Calculated properties

At the GGA-PBEsol level, Gd-substituted GaN in the layered hexagonal phase, kept flat, with Gd at 16.7% cation-site occupancy (clamped to the wurtzite phase's (0001) plane at +3% biaxial strain, one quasi-random Ga40Gd8N48 cell) (remark: not checked against measurements) shows a relative energy with respect to the wurtzite film of 312.7 meV per formula unit. At the HSE06 on r2SCAN+rVV10 geometries level, Sc-substituted AlN in the layered hexagonal phase, kept flat, with Sc at 41.7% cation-site occupancy (clamped to the wurtzite phase's (0001) plane at +2% biaxial strain, one quasi-random Al28Sc20N48 cell) (remark: not checked against measurements) shows a relative energy with respect to the wurtzite film of 67.0 meV per formula unit.